α-cristobalite SiO₂(101) with a single-silanol surface concentration of 4.9 × 10¹⁴ cm⁻², reaction O-AlMeCl* + H → O-AlCl* + CH4 (ligand's removal by a hydrogen atom; following O-H* + AlMe2Cl → O-AlMeCl* + CH4; the grafted Al is bonded to one O and one OH of the surface), 1.63 nm² surface cell; r2SCAN+rVV10; zero-point correction to the activation barrier (from the adsorbed state) 0.07 eV; zero-point correction to the transition-state energy (relative to the separated reactants) 0.09 eV; zero-point correction to the adsorption energy before reaction 0.02 eV; zero-point correction to the reaction energy (from the separated reactants to the separated products) 0.24 eV